crystal  symmetry  theory  remark  ZrS<sub>2</sub>–ZrSe<sub>2</sub> mixing energy (Fd-3m endmembers as reference) [meV/atom]
SSeZr  No. 74  r2SCANh  doubtful: it includes the strain energy of another functional's geometry  1.740